Simulation summary

With r2SCAN, we obtain for a silicon dangling bond back-bonded to three carbon atoms near the interface of SiO2 with the (11-20) face of 4H-SiC (0.8 Å into the 4H-SiC from interface 2, total charge +1, reaction: Si-H + H in a bond of the channel → bare Si + H2) (remark: one path at one site in one model; an end point may not be fully relaxed; the path dips below its start; the same calculation in HSE06 missed its lab check) an energy of the initial state relative to the neutral dangling bond alone, H2 in the gas and a hole at the valence edge of 4H-SiC of -0.36 eV.